Computed values

compound  case  functional  remark  result
isolated system of one neutral helium atom and one neutral fluorine atom  ΔE = E_pair − ΣE_atom, lowest electronic state identified  scalar-relativistic ωB97M-V  not checked against measurements  interaction energy (1.2 Å apart) 2.250 eV; interaction energy (1.3 Å apart) 1.464 eV; interaction energy (1.4 Å apart) 0.948 eV; interaction energy (1.5 Å apart) 0.607 eV; interaction energy (1.6 Å apart) 0.384 eV; interaction energy (1.8 Å apart) 0.146 eV
isolated system of one neutral manganese atom and one neutral arsenic atom  ΔE = E_pair − ΣE_atom, lowest electronic state identified  scalar-relativistic ωB97M-V  not checked against measurements  interaction energy (0.25 Å apart) 8701.8 eV; interaction energy (0.3 Å apart) 5670.2 eV; interaction energy (0.35 Å apart) 3910.7 eV; interaction energy (0.4 Å apart) 2655.0 eV; interaction energy (0.45 Å apart) 1839.1 eV; interaction energy (0.5 Å apart) 1313.6 eV
isolated system of one neutral nickel atom and one neutral bromine atom  ΔE = E_pair − ΣE_atom, lowest electronic state identified  scalar-relativistic r²SCAN  not checked against measurements  interaction energy (1.2 Å apart) 36.35 eV; interaction energy (1.3 Å apart) 21.49 eV; interaction energy (1.4 Å apart) 12.02 eV; interaction energy (1.5 Å apart) 5.943 eV; interaction energy (1.6 Å apart) 2.056 eV; interaction energy (1.8 Å apart) -1.888 eV
isolated system of one neutral lithium atom and one neutral molybdenum atom  ΔE = E_pair − ΣE_atom, lowest electronic state identified  scalar-relativistic CCSD(T)  not checked against measurements  interaction energy (1.4 Å apart) 6.000 eV; interaction energy (1.5 Å apart) 4.702 eV
isolated system of one neutral indium atom and one neutral tellurium atom  ΔE = E_pair − ΣE_atom, lowest electronic state identified  scalar-relativistic LDA  not checked against measurements  interaction energy (1.4 Å apart) 48.31 eV; interaction energy (1.5 Å apart) 31.00 eV; interaction energy (1.6 Å apart) 19.46 eV; interaction energy (1.8 Å apart) 6.345 eV; interaction energy (2 Å apart) 0.297 eV; interaction energy (2.2 Å apart) -2.332 eV
an isolated pair of neutral Sc and Y atoms  lowest electronic state found, relative to the separate atoms  scalar-relativistic MP2  not checked against measurements  interaction energy (0.4 Å apart) 2749.7 eV; interaction energy (0.45 Å apart) 1952.9 eV; interaction energy (0.5 Å apart) 1435.0 eV; interaction energy (0.6 Å apart) 835.3 eV; interaction energy (0.7 Å apart) 511.7 eV; interaction energy (0.8 Å apart) 320.0 eV
isolated system of one neutral aluminum atom and one neutral silicon atom  ΔE = E_pair − ΣE_atom, lowest electronic state identified  scalar-relativistic r²SCAN  not checked against measurements  interaction energy (0.9 Å apart) 71.92 eV; interaction energy (1 Å apart) 49.03 eV; interaction energy (1.1 Å apart) 34.33 eV; interaction energy (1.2 Å apart) 24.32 eV; interaction energy (1.3 Å apart) 17.07 eV; interaction energy (1.4 Å apart) 11.42 eV
isolated system of one neutral neon atom and one neutral iodine atom  ΔE = E_pair − ΣE_atom, lowest electronic state identified  scalar-relativistic Hartree-Fock  not checked against measurements  interaction energy (1.8 Å apart) 4.860 eV; interaction energy (2 Å apart) 2.596 eV; interaction energy (2.2 Å apart) 1.375 eV; interaction energy (2.4 Å apart) 0.721 eV; interaction energy (2.6 Å apart) 0.373 eV; interaction energy (2.8 Å apart) 0.191 eV
isolated system of one neutral fluorine atom and one neutral molybdenum atom  ΔE = E_pair − ΣE_atom, lowest electronic state identified  scalar-relativistic LDA  not checked against measurements  interaction energy (1.1 Å apart) 24.19 eV; interaction energy (1.2 Å apart) 12.33 eV; interaction energy (1.3 Å apart) 4.972 eV; interaction energy (1.4 Å apart) 0.578 eV; interaction energy (1.5 Å apart) -2.682 eV; interaction energy (1.6 Å apart) -4.583 eV
isolated system of one neutral niobium atom and one neutral cesium atom  ΔE = E_pair − ΣE_atom, lowest electronic state identified  scalar-relativistic Hartree-Fock  not checked against measurements  interaction energy (1.4 Å apart) 65.48 eV; interaction energy (1.5 Å apart) 45.39 eV; interaction energy (1.6 Å apart) 31.75 eV; interaction energy (1.8 Å apart) 15.88 eV; interaction energy (2 Å apart) 7.926 eV; interaction energy (2.2 Å apart) 3.970 eV
isolated system of one neutral cadmium atom and one neutral cesium atom  ΔE = E_pair − ΣE_atom, lowest electronic state identified  scalar-relativistic PBE0  not checked against measurements  interaction energy (2.4 Å apart) 2.845 eV; interaction energy (2.6 Å apart) 1.738 eV; interaction energy (2.8 Å apart) 1.107 eV; interaction energy (3 Å apart) 0.630 eV; interaction energy (3.25 Å apart) 0.258 eV; interaction energy (3.5 Å apart) 0.058 eV
isolated system of one neutral titanium atom and one neutral iodine atom  ΔE = E_pair − ΣE_atom, lowest electronic state identified  scalar-relativistic PBE0  not checked against measurements  interaction energy (0.6 Å apart) 1073.0 eV; interaction energy (0.7 Å apart) 633.2 eV; interaction energy (0.8 Å apart) 401.2 eV; interaction energy (0.9 Å apart) 266.6 eV; interaction energy (1 Å apart) 180.1 eV; interaction energy (1.1 Å apart) 120.4 eV
an isolated pair of neutral La and Tl atoms  lowest electronic state found, relative to the separate atoms  scalar-relativistic PBE0  not checked against measurements  interaction energy (0.9 Å apart) 586.5 eV; interaction energy (1 Å apart) 370.2 eV; interaction energy (1.1 Å apart) 237.4 eV
an isolated pair of neutral Mg and V atoms  lowest electronic state found, relative to the separate atoms  scalar-relativistic LDA  not checked against measurements  interaction energy (0.15 Å apart) 9659.7 eV; interaction energy (0.2 Å apart) 5512.9 eV; interaction energy (0.25 Å apart) 3461.1 eV; interaction energy (0.3 Å apart) 2350.5 eV; interaction energy (0.35 Å apart) 1648.6 eV; interaction energy (0.4 Å apart) 1147.2 eV
isolated system of one neutral selenium atom and one neutral lanthanum atom  ΔE = E_pair − ΣE_atom, lowest electronic state identified  scalar-relativistic LDA  not checked against measurements  interaction energy (0.7 Å apart) 905.4 eV; interaction energy (0.8 Å apart) 542.4 eV; interaction energy (0.9 Å apart) 338.9 eV; interaction energy (1 Å apart) 221.3 eV; interaction energy (1.1 Å apart) 148.0 eV; interaction energy (1.2 Å apart) 99.41 eV
an isolated pair of neutral V and Lu atoms  lowest electronic state found, relative to the separate atoms  scalar-relativistic r²SCAN  not checked against measurements; r2SCAN's free V atom has a configuration that isn't the lowest in CCSD(T)  interaction energy (1 Å apart) 122.2 eV; interaction energy (1.1 Å apart) 74.78 eV; interaction energy (1.2 Å apart) 46.27 eV; interaction energy (1.3 Å apart) 28.20 eV; interaction energy (1.4 Å apart) 16.74 eV; interaction energy (1.5 Å apart) 9.658 eV
isolated system of one neutral carbon atom and one neutral krypton atom  ΔE = E_pair − ΣE_atom, lowest electronic state identified  scalar-relativistic LDA  not checked against measurements  interaction energy (1.5 Å apart) 3.262 eV; interaction energy (1.6 Å apart) 1.777 eV; interaction energy (1.8 Å apart) 0.254 eV; interaction energy (2 Å apart) -0.326 eV; interaction energy (2.2 Å apart) -0.493 eV; interaction energy (2.4 Å apart) -0.478 eV
isolated system of one neutral fluorine atom and one neutral chlorine atom  ΔE = E_pair − ΣE_atom, lowest electronic state identified  scalar-relativistic ωB97M-V  not checked against measurements  interaction energy (1.4 Å apart) -1.587 eV; interaction energy (1.5 Å apart) -2.462 eV
an isolated pair of neutral Sb and Hf atoms  lowest electronic state found, relative to the separate atoms  scalar-relativistic CCSD(T)  not checked against measurements; lacks spin-orbit coupling, which matters here  interaction energy (1.8 Å apart) 9.154 eV; interaction energy (2 Å apart) 1.940 eV; interaction energy (2.2 Å apart) -1.315 eV; interaction energy (2.4 Å apart) -2.445 eV
isolated system of two neutral magnesium atoms  ΔE = E_pair − ΣE_atom, lowest electronic state identified  scalar-relativistic ωB97M-V  not checked against measurements  interaction energy (2.4 Å apart) 1.236 eV; interaction energy (2.6 Å apart) 0.707 eV; interaction energy (2.8 Å apart) 0.387 eV; interaction energy (3 Å apart) 0.195 eV; interaction energy (3.25 Å apart) 0.062 eV
isolated system of one neutral neon atom and one neutral platinum atom  ΔE = E_pair − ΣE_atom, lowest electronic state identified  scalar-relativistic MP2  not checked against measurements  interaction energy (0.7 Å apart) 367.1 eV; interaction energy (0.8 Å apart) 223.0 eV
an isolated pair of neutral Os atoms  lowest electronic state found, relative to the separate atoms  scalar-relativistic MP2  not checked against measurements; lacks spin-orbit coupling, which matters here  interaction energy (1.1 Å apart) 175.2 eV; interaction energy (1.2 Å apart) 104.3 eV; interaction energy (1.3 Å apart) 60.55 eV; interaction energy (1.4 Å apart) 33.48 eV
isolated system of one neutral sodium atom and one neutral ruthenium atom  ΔE = E_pair − ΣE_atom, lowest electronic state identified  scalar-relativistic PBE0  not checked against measurements  interaction energy (1.8 Å apart) 2.681 eV; interaction energy (2 Å apart) 0.775 eV; interaction energy (2.2 Å apart) -0.225 eV; interaction energy (2.4 Å apart) -0.729 eV
isolated system of one neutral strontium atom and one neutral indium atom  ΔE = E_pair − ΣE_atom, lowest electronic state identified  scalar-relativistic CCSD(T)  not checked against measurements  interaction energy (0.9 Å apart) 350.7 eV; interaction energy (1 Å apart) 223.5 eV; interaction energy (1.1 Å apart) 147.7 eV; interaction energy (1.2 Å apart) 100.4 eV; interaction energy (1.3 Å apart) 69.59 eV; interaction energy (1.4 Å apart) 48.86 eV
an isolated pair of neutral Be and K atoms  lowest electronic state found, relative to the separate atoms  scalar-relativistic r²SCAN  not checked against measurements  interaction energy (0.3 Å apart) 834.4 eV; interaction energy (0.35 Å apart) 583.5 eV; interaction energy (0.4 Å apart) 420.2 eV; interaction energy (0.45 Å apart) 311.9 eV; interaction energy (0.5 Å apart) 238.7 eV; interaction energy (0.6 Å apart) 151.4 eV
isolated system of one neutral zinc atom and one neutral barium atom  ΔE = E_pair − ΣE_atom, lowest electronic state identified  scalar-relativistic MP2  not checked against measurements  interaction energy (2.8 Å apart) 0.915 eV; interaction energy (3 Å apart) 0.674 eV; interaction energy (3.25 Å apart) 0.431 eV
an isolated pair of neutral H and La atoms  lowest electronic state found, relative to the separate atoms  scalar-relativistic ωB97M-V  not checked against measurements  interaction energy (0.05 Å apart) 10547.0 eV; interaction energy (0.07 Å apart) 6577.7 eV; interaction energy (0.1 Å apart) 3815.1 eV; interaction energy (0.125 Å apart) 2649.5 eV; interaction energy (0.15 Å apart) 1946.0 eV; interaction energy (0.2 Å apart) 1163.8 eV
isolated system of one neutral platinum atom and one neutral lead atom  ΔE = E_pair − ΣE_atom, lowest electronic state identified  scalar-relativistic r²SCAN  not checked against measurements  interaction energy (0.45 Å apart) 8293.5 eV; interaction energy (0.5 Å apart) 5770.8 eV; interaction energy (0.6 Å apart) 3034.7 eV; interaction energy (0.7 Å apart) 1714.9 eV; interaction energy (0.8 Å apart) 1010.3 eV; interaction energy (0.9 Å apart) 616.1 eV
an isolated pair of neutral Ar and Ta atoms  lowest electronic state found, relative to the separate atoms  scalar-relativistic PBE0  not checked against measurements; lacks spin-orbit coupling, which matters here  interaction energy (1.6 Å apart) 13.14 eV; interaction energy (1.8 Å apart) 5.932 eV; interaction energy (2 Å apart) 2.635 eV; interaction energy (2.2 Å apart) 1.221 eV; interaction energy (2.4 Å apart) 0.629 eV; interaction energy (2.6 Å apart) 0.366 eV
isolated system of one neutral scandium atom and one neutral gallium atom  ΔE = E_pair − ΣE_atom, lowest electronic state identified  scalar-relativistic Hartree-Fock  not checked against measurements  interaction energy (1.1 Å apart) 68.09 eV; interaction energy (1.2 Å apart) 46.08 eV; interaction energy (1.3 Å apart) 31.58 eV; interaction energy (1.4 Å apart) 21.97 eV; interaction energy (1.5 Å apart) 15.54 eV; interaction energy (1.6 Å apart) 11.11 eV
an isolated pair of neutral Te and Ba atoms  lowest electronic state found, relative to the separate atoms  scalar-relativistic ωB97M-V  not checked against measurements  interaction energy (0.35 Å apart) 10309.1 eV; interaction energy (0.4 Å apart) 7188.3 eV; interaction energy (0.45 Å apart) 5150.1 eV; interaction energy (0.5 Å apart) 3778.1 eV; interaction energy (0.6 Å apart) 2084.5 eV; interaction energy (0.7 Å apart) 1256.2 eV
an isolated pair of neutral Cs and Hf atoms  lowest electronic state found, relative to the separate atoms  scalar-relativistic PBE0  not checked against measurements; lacks spin-orbit coupling, which matters here  interaction energy (1.2 Å apart) 138.5 eV; interaction energy (1.3 Å apart) 95.20 eV; interaction energy (1.4 Å apart) 65.42 eV; interaction energy (1.5 Å apart) 45.22 eV; interaction energy (1.6 Å apart) 31.46 eV; interaction energy (1.8 Å apart) 15.01 eV